crystal; symmetry; functional; imaginary dielectric function ε2 (interband only) at 0.5 eV; imaginary dielectric function ε2 (interband only) at 0.75 eV; imaginary dielectric function ε2 (interband only) at 1 eV; imaginary dielectric function ε2 (interband only) at 1.25 eV; imaginary dielectric function ε2 (interband only) at 1.5 eV; imaginary dielectric function ε2 (interband only) at 2 eV
FeCr5; Cmmm; r2SCAN; 7.6; 12; 18; 26; 27; 34